compound	symmetry	observed	method	result
Li2B3O4N	Pm	-	AFQMC on cohesion (with the RPA's size correction)	auxiliary-field QMC cohesive energy E_coh 6.01 eV atom⁻¹; fraction of the cohesive energy due to electron correlation 29 %
LiNaS	P4/nmm	-	AFQMC on cohesion (with the RPA's size correction)	auxiliary-field QMC cohesive energy E_coh 3.30 eV atom⁻¹; fraction of the cohesive energy due to electron correlation 31 %
ilmenite-type calcium stannate	-	-	AFQMC on cohesion (with the RPA's size correction)	auxiliary-field QMC cohesive energy E_coh 5.21 eV atom⁻¹; fraction of the cohesive energy due to electron correlation 39 %
PIO4	I-4	-	AFQMC on cohesion (with the RPA's size correction)	auxiliary-field QMC cohesive energy E_coh 3.99 eV atom⁻¹; fraction of the cohesive energy due to electron correlation 58 %
Zn3Be3P4	Pmm2	-	AFQMC on cohesion (with the RPA's size correction)	auxiliary-field QMC cohesive energy E_coh 3.13 eV atom⁻¹; fraction of the cohesive energy due to electron correlation 45 %
monoclinic barium bismuthate	C2/m	-	AFQMC on cohesion (with the RPA's size correction)	auxiliary-field QMC cohesive energy E_coh 4.57 eV atom⁻¹; fraction of the cohesive energy due to electron correlation 55 %
Be4LiN3	P21	-	AFQMC on cohesion (with the RPA's size correction)	auxiliary-field QMC cohesive energy E_coh 4.90 eV atom⁻¹; fraction of the cohesive energy due to electron correlation 31 %
Mg2SrSe4	Immm	-	AFQMC on cohesion (with the RPA's size correction)	auxiliary-field QMC cohesive energy E_coh 3.63 eV atom⁻¹; fraction of the cohesive energy due to electron correlation 37 %
MgZn2GaN3	R3m	-	AFQMC on cohesion (with the RPA's size correction)	auxiliary-field QMC cohesive energy E_coh 3.54 eV atom⁻¹
NaAlSe2O8	C2/m	-	AFQMC on cohesion (with the RPA's size correction)	auxiliary-field QMC cohesive energy E_coh 4.16 eV atom⁻¹; fraction of the cohesive energy due to electron correlation 51 %
P2ON2F2	Fdd2	-	AFQMC on cohesion (with the RPA's size correction)	auxiliary-field QMC cohesive energy E_coh 4.59 eV atom⁻¹; fraction of the cohesive energy due to electron correlation 43 %
Be4LiP3	R-3m	-	AFQMC on cohesion (with the RPA's size correction)	auxiliary-field QMC cohesive energy E_coh 3.76 eV atom⁻¹; fraction of the cohesive energy due to electron correlation 36 %
SnBeAsP	Cc	-	AFQMC on cohesion (with the RPA's size correction)	auxiliary-field QMC cohesive energy E_coh 3.64 eV atom⁻¹; fraction of the cohesive energy due to electron correlation 46 %
Na2BeS2	Ibam	-	AFQMC on cohesion (with the RPA's size correction)	auxiliary-field QMC cohesive energy E_coh 3.68 eV atom⁻¹; fraction of the cohesive energy due to electron correlation 30 %
PNF2	Cmc21	-	AFQMC on cohesion (with the RPA's size correction)	auxiliary-field QMC cohesive energy E_coh 4.38 eV atom⁻¹; fraction of the cohesive energy due to electron correlation 41 %
AgAlTe2	I-42d	-	AFQMC on cohesion (with the RPA's size correction)	auxiliary-field QMC cohesive energy E_coh 3.26 eV atom⁻¹; fraction of the cohesive energy due to electron correlation 45 %
ScMg2N2H	R3m	-	AFQMC on cohesion (with the RPA's size correction)	auxiliary-field QMC cohesive energy E_coh 4.32 eV atom⁻¹; fraction of the cohesive energy due to electron correlation 38 %
Li5BO4	Pmmn	-	AFQMC on cohesion (with the RPA's size correction)	auxiliary-field QMC cohesive energy E_coh 4.81 eV atom⁻¹; fraction of the cohesive energy due to electron correlation 31 %
AlNaTe2	C2/m	-	AFQMC on cohesion (with the RPA's size correction)	auxiliary-field QMC cohesive energy E_coh 3.15 eV atom⁻¹; fraction of the cohesive energy due to electron correlation 37 %
chalcopyrite BeGeAs2	-	-	AFQMC on cohesion (with the RPA's size correction)	auxiliary-field QMC cohesive energy E_coh 3.62 eV atom⁻¹; fraction of the cohesive energy due to electron correlation 46 %
orthorhombic perovskite scandium aluminate	-	-	AFQMC on cohesion (with the RPA's size correction)	auxiliary-field QMC cohesive energy E_coh 6.75 eV atom⁻¹; fraction of the cohesive energy due to electron correlation 30 %
ilmenite silver antimonate	-	-	AFQMC on cohesion (with the RPA's size correction)	auxiliary-field QMC cohesive energy E_coh 3.90 eV atom⁻¹; fraction of the cohesive energy due to electron correlation 56 %
Be2MgLi3P3	I4mm	-	AFQMC on cohesion (with the RPA's size correction)	auxiliary-field QMC cohesive energy E_coh 3.37 eV atom⁻¹; fraction of the cohesive energy due to electron correlation 38 %
AlSiP	P3m1	-	AFQMC on cohesion (with the RPA's size correction)	auxiliary-field QMC cohesive energy E_coh 4.41 eV atom⁻¹; fraction of the cohesive energy due to electron correlation 38 %
Zn2GaAsN4	I-42m	-	AFQMC on cohesion (with the RPA's size correction)	auxiliary-field QMC cohesive energy E_coh 3.78 eV atom⁻¹; fraction of the cohesive energy due to electron correlation 56 %
barium iodide	P42/mnm	BaI2 (Pnma): cohesive energy = 244.8 kcal/mol (298 K)	AFQMC on cohesion (with the RPA's size correction)	auxiliary-field QMC cohesive energy E_coh 3.58 eV atom⁻¹; fraction of the cohesive energy due to electron correlation 23 %
alpha-lithium oxide	-	cohesive energy = 278.83 kcal/mol (single crystal, atomization enthalpy at 298.15 K)	AFQMC on cohesion (with the RPA's size correction)	auxiliary-field QMC cohesive energy E_coh 4.03 eV atom⁻¹; fraction of the cohesive energy due to electron correlation 34 %
zinc-blende GeSi	F-43m	-	AFQMC on cohesion (with the RPA's size correction)	auxiliary-field QMC cohesive energy E_coh 4.38 eV atom⁻¹; fraction of the cohesive energy due to electron correlation 42 %
MoBeN2	R3m	-	AFQMC on cohesion (with the RPA's size correction)	auxiliary-field QMC cohesive energy E_coh 5.86 eV atom⁻¹; fraction of the cohesive energy due to electron correlation 61 %
BeMoO4	I-4	-	AFQMC on cohesion (with the RPA's size correction)	auxiliary-field QMC cohesive energy E_coh 5.74 eV atom⁻¹; fraction of the cohesive energy due to electron correlation 46 %
Au2GeSiP2	P1	-	AFQMC on cohesion (with the RPA's size correction)	auxiliary-field QMC cohesive energy E_coh 3.95 eV atom⁻¹; fraction of the cohesive energy due to electron correlation 58 %
lithium scandate	I41/amd	-	AFQMC on cohesion (with the RPA's size correction)	auxiliary-field QMC cohesive energy E_coh 6.03 eV atom⁻¹; fraction of the cohesive energy due to electron correlation 31 %